DFT results

r2SCAN+rVV10 predicts that an α-In2Se3-type monolayer of Ga2SeTe2 (Se-Ga-Te-Ga-Te from the bottom) (the polar form is the one with its fourfold metal below, lowest form kept from a search in a 1×2 cell, on the polar form's lattice, space group P1) (remark: not checked against measurements; rough, as the gap is nearly or fully closed; the polar form is unstable; only roughly relaxed, and may have returned to the polar or another known form) has a magnitude of the electrostatic potential step across it of 1.18 V and a thickness between its outer atomic planes of 7.23 Å.